| compound | space group | system | functional | remark | result |
|---|---|---|---|---|---|
| Zn2ZrSi | P4/mmm | cell parameters taken from TiZn2Si | optB88-vdW | - | density of states within about 0.2 eV of the Fermi level 0.235 states/eV per atom; mean Fermi velocity 8.583 10⁵ m/s |
| TiScN2 | R-3m | - | PET-MAD-S 1.6 (machine-learned potential) | - | formation energy -2.12 eV per atom |
| Ni2CrIn3O6 | C2/m | - | r²SCAN+rVV10 | - | formation energy -1.35 eV per atom |
| ZnCdMg2Te4 | P-4m2 | 3 GPa | r²SCAN | - | calculated band gap 2.24 eV |
| Al3GaPSb3 | Pm | - | mBJ | doubtful | electron effective mass 0.24 electron masses |
| La3AuGa2 | P4/mmm | - | HSE | - | lowest optical phonon at the zone centre (negative if imaginary) 43.50 cm⁻¹ |
| Pb4Mg2Se5Te | P3m1 | - | vdW-DF | - | electron effective mass 0.56 electron masses |
| Ba2Au | P-3m1 | - | r²SCAN+SOC | - | volume 50.5 Å³ per atom |